In the lab, unstrained Al (phase not stated) shows a band gap of 0 eV (a metal, no gap). hexagonal close-packed aluminum (-0.8% uniaxial strain along [0001]) was studied in DFT-HSE06, where its calculated band gap equals 0.0 eV. CdCl<sub>3</sub>Li (space group No. 12) was studied in ωB97X, where its calculated band gap equals 9.6 eV.